HSE06-D3(BJ)//r2SCAN+rVV10 predicts that the reaction N-H* + SiH(NMe2)3 → N-SiH(NMe2)2* + HNMe2 (first ligand exchange) on α-cristobalite SiO2(101) with 4.9 NH2 per nm² (1.63 nm² cell) (remark: the surface is metastable, as it has a lower form) has a slab LUMO energy relative to vacuum after the reaction step (any gaseous product removed) of -0.71 eV. r2SCAN on HSE06 geometries gives the Zr-vacancy pair (ZrHf–VO) in monoclinic HfO$_2$ (P2$_1$/c) (charge +1, spin 1/2, on the O site with 3 Hf at a mean 2.08 Å, about C1 symmetry, nucleus: O with 4 Hf at 2.10 to 2.29 Å, 6.01 Å from the atom with the most spin) an eQV_zz/h at the ¹⁷O nucleus of -1.01 MHz and an integrated spin magnetization in the atom's Voronoi volume of 0.011 electrons.